compound  case  theory  result
Ge(110) surface with each topmost Ge atom bonded to one F atom  etch step (*Ge)(*GeF)2GeF + H2O(g) → (*Ge)(*GeF)2Ge(OH) + HF(g) (H2O replacing F), periodic slab with a lateral area of 1.36 nm²  r2SCAN+rVV10  ZPE correction to the activation energy from the adsorbed state 0.00 eV; transition-state ZPVE relative to that of the separated reactants 0.10 eV; ΔZPE for reactant adsorption 0.11 eV; zero-point vibrational energy (ZPVE) correction to the reaction energy, with reactants and products at infinite separation -0.01 eV
InSb (110) surface, otherwise clean  reaction C2H5* + H* → C2H6(g) (recombinative desorption) at two bonded surface atoms (In-C2H5 and Sb-H), 1.80 nm² slab cell  r2SCAN+rVV10  zero-point energy correction to the activation energy -0.05 eV; zero-point vibrational energy (ZPVE) correction to the reaction energy for forming the separated products 0.10 eV